First-principles data

## [Ni(OH)2(H2O)4]+ in water, octahedral, one unpaired electron
ωB97M-V/SMD//B3LYP-D4 with no outer waters results
intrinsic atomic orbital (IAO) charge of the Ni atom: 1.54 e
average H2O ligand charge (IAO): 0.12 e
mean IAO fragment charge per hydroxido ligand: -0.51 e
highest IAO charge on any H atom: 0.443 e
Ni spin population: 1.11

## aqueous [Ni(C10H8N2)(H2O)4]²⁺, octahedral, triplet, ligand bound by 2 ring N; ligand, in any protonation state: 2,2′-bipyridine
ωB97M-V/SMD//B3LYP-D4 with no outer waters results
intrinsic atomic orbital (IAO) charge of the Ni atom: 1.36 e
intrinsic atomic orbital charge on the 2,2′-bipyridine ligand: 0.26 e
average H2O ligand charge (IAO): 0.09 e
highest IAO charge on any H atom: 0.433 e
Ni spin population: 1.74

## aqueous [Ni(C6H8N3O2)(H2O)3]⁺, octahedral, triplet, ligand bound by 1 amine N, 1 carboxyl O and 1 ring N, protonated at ring N; ligand, in any protonation state: L-histidinate
ωB97M-V/SMD//B3LYP-D4 with no outer waters results
intrinsic atomic orbital (IAO) charge of the Ni atom: 1.35 e
intrinsic atomic orbital charge on the L-histidinate ligand: -0.60 e
average H2O ligand charge (IAO): 0.08 e
highest IAO charge on any H atom: 0.431 e
Ni spin population: 1.74

## aqueous [Ni(CO3)(H2O)4], distorted octahedral, triplet, ligand bound by 2 O; ligand, in any protonation state: carbonate
ωB97M-V/SMD//B3LYP-D4 with no outer waters results
intrinsic atomic orbital (IAO) charge of the Ni atom: 1.37 e
partial charge of the coordinated CO3 group in the intrinsic atomic orbital basis: -1.72 e
average H2O ligand charge (IAO): 0.09 e
highest IAO charge on any H atom: 0.434 e
Ni spin population: 1.75

## aqueous-phase [Ni(CH2N5)2(H2O)4], octahedral, triplet, ligand bound by 2 ring N; ligand, in any protonation state: 5-aminotetrazolate
ωB97M-V/SMD//B3LYP-D4 with no outer waters results
intrinsic atomic orbital (IAO) charge of the Ni atom: 1.35 e
mean intrinsic atomic orbital charge per 5-aminotetrazolate ligand: -0.79 e
average H2O ligand charge (IAO): 0.06 e
highest IAO charge on any H atom: 0.431 e
Ni spin population: 1.75

## [Ni(C6H5O3)(H2O)4]+ in water, octahedral, triplet, ligand bound by 1 carbonyl O and 1 phenolic O; ligand, in any protonation state: maltolate
ωB97M-V/SMD//B3LYP-D4 with no outer waters results
intrinsic atomic orbital (IAO) charge of the Ni atom: 1.39 e
intrinsic atomic orbital charge on the maltolate ligand: -0.73 e
average H2O ligand charge (IAO): 0.09 e
highest IAO charge on any H atom: 0.434 e
Ni spin population: 1.77

## aqueous [Ni(C2H3O2)2(H2O)3], distorted octahedral, triplet, ligand bound by 3 carboxyl O; ligand, in any protonation state: acetate
ωB97M-V/SMD//B3LYP-D4 with no outer waters results
intrinsic atomic orbital (IAO) charge of the Ni atom: 1.37 e
mean intrinsic atomic orbital charge per acetate ligand: -0.77 e
average H2O ligand charge (IAO): 0.05 e
highest IAO charge on any H atom: 0.432 e
Ni spin population: 1.77

## [Ni(C2H3O3)(H2O)4]+ in water, octahedral, triplet, ligand bound by 1 alcohol OH and 1 carboxyl O, protonated at coordinated alcohol O; ligand, in any protonation state: glycolate
ωB97M-V/SMD//B3LYP-D4 with no outer waters results
intrinsic atomic orbital (IAO) charge of the Ni atom: 1.40 e
intrinsic atomic orbital charge on the glycolate ligand: -0.77 e
average H2O ligand charge (IAO): 0.09 e
highest IAO charge on any H atom: 0.435 e
Ni spin population: 1.78

## aqueous-phase [Ni(C8H4O4)(H2O)5], octahedral, triplet, ligand bound by 1 carboxyl O; ligand, in any protonation state: phthalate
ωB97M-V/SMD//B3LYP-D4 with no outer waters results
intrinsic atomic orbital (IAO) charge of the Ni atom: 1.39 e
intrinsic atomic orbital charge on the phthalate ligand: -1.61 e
average H2O ligand charge (IAO): 0.04 e
highest IAO charge on any H atom: 0.434 e
Ni spin population: 1.78

## [NiF(H2O)5]+ in water, octahedral, S = 1
ωB97M-V/SMD//B3LYP-D4 with no outer waters results
intrinsic atomic orbital (IAO) charge of the Ni atom: 1.42 e
IAO atomic charge of the fluorine ligand: -0.85 e
average H2O ligand charge (IAO): 0.09 e
highest IAO charge on any H atom: 0.434 e
Ni spin population: 1.79

## aqueous-phase [NiF2(H2O)4], octahedral, S = 1
ωB97M-V/SMD//B3LYP-D4 with no outer waters results
intrinsic atomic orbital (IAO) charge of the Ni atom: 1.42 e
average net charge per F ligand from IAO population analysis: -0.86 e
average H2O ligand charge (IAO): 0.07 e
highest IAO charge on any H atom: 0.429 e
Ni spin population: 1.79

## aqueous [Ni(NH2O)(H2O)5]⁺, octahedral, triplet, ligand bound by 1 amine N; ligand, in any protonation state: hydroxylamine
ωB97M-V/SMD//B3LYP-D4 with no outer waters results
intrinsic atomic orbital (IAO) charge of the Ni atom: 1.36 e
partial charge of the coordinated NH2O group in the intrinsic atomic orbital basis: -0.60 e
average H2O ligand charge (IAO): 0.05 e
highest IAO charge on any H atom: 0.434 e
Ni spin population: 1.75

## [Ni(C6H12NO4)(H2O)2]+ in water, octahedral, triplet, ligand bound by 2 alcohol OH, 1 amine N and 1 carboxyl O, protonated at coordinated alcohol O ×2; ligand, in any protonation state: bicinate
ωB97M-V/SMD//B3LYP-D4 with no outer waters results
intrinsic atomic orbital (IAO) charge of the Ni atom: 1.36 e
intrinsic atomic orbital charge on the bicinate ligand: -0.54 e
average H2O ligand charge (IAO): 0.09 e
highest IAO charge on any H atom: 0.435 e
Ni spin population: 1.74

## [Ni(CH3S)(H2O)5]+ in water, octahedral, triplet, ligand bound by 1 thiol S; ligand, in any protonation state: methanethiolate
ωB97M-V/SMD//B3LYP-D4 with no outer waters results
intrinsic atomic orbital (IAO) charge of the Ni atom: 1.30 e
intrinsic atomic orbital charge on the methanethiolate ligand: -0.70 e
average H2O ligand charge (IAO): 0.08 e
highest IAO charge on any H atom: 0.432 e
Ni spin population: 1.73

## [Ni(H2NSO3)(H2O)5]+ in water, octahedral, triplet, ligand bound by 1 amide N; ligand, in any protonation state: sulfamate
ωB97M-V/SMD//B3LYP-D4 with no outer waters results
remark: a structure keeps a stray imaginary mode
intrinsic atomic orbital (IAO) charge of the Ni atom: 1.39 e
partial charge of the coordinated H2NSO3 group in the intrinsic atomic orbital basis: -0.76 e
average H2O ligand charge (IAO): 0.07 e
highest IAO charge on any H atom: 0.435 e
Ni spin population: 1.77

## aqueous-phase [Ni(HPO4)(H2O)5], octahedral, triplet, ligand bound by 1 phosphoryl O, protonated at phosphoryl O; ligand, in any protonation state: phosphate
ωB97M-V/SMD//B3LYP-D4 with no outer waters results
intrinsic atomic orbital (IAO) charge of the Ni atom: 1.39 e
partial charge of the coordinated HPO4 group in the intrinsic atomic orbital basis: -1.65 e
average H2O ligand charge (IAO): 0.05 e
highest IAO charge on any H atom: 0.434 e
Ni spin population: 1.78